Calculated properties

substitutional Ga impurity at a lattice site 2.5 Å beneath the (110) surface of Cu by BEEF-vdW on rescaled rev-vdW-DF2 geometries (remark: the same calculation in rev-vdW-DF2 missed its lab check on pure metals) => E_form(Ga_Cu) with respect to GaH₃(g) − 3/2 H₂(g) and solid Cu -1.67 eV, impurity segregation energy, E(this site) − E(same site type 3.7 Å deep) 0.01 eV
O in place of one Ni atom 1.6 Å below the Ni/Si-terminated NiSi(010) surface, axes b < a < c, O relaxes off the site by BEEF-vdW on rescaled rev-vdW-DF2 geometries (remark: the same calculation in rev-vdW-DF2 missed its lab check on pure metals) => substitution energy with O referenced to gas-phase H₂O minus H₂ and Ni to ferromagnetic bulk Ni 0.30 eV, impurity segregation energy, E(this site) − E(same site type 5.0 Å deep) -2.11 eV